Computed values

* MgGa3 in Pm-3m: DFT-PBE formation energy per atom -0.1 eV atom⁻¹
* Cu2PdWTe4 in P-42m, temperature: 300, bands: hse06, carriers: electrons, doping: 19: derived from HSE06 and from r²SCAN's bands fitted to HSE06's (with spin-orbit coupling) calculated band gap with SOC 0.80 eV
* Pb3TeI3Cl in P-3m1: vdW-DF3-opt2 cell volume per atom 38 Å³ per atom
* Li5Pt2 in Cmmm: r²SCAN+rVV10 cell volume per atom 14 Å³ per atom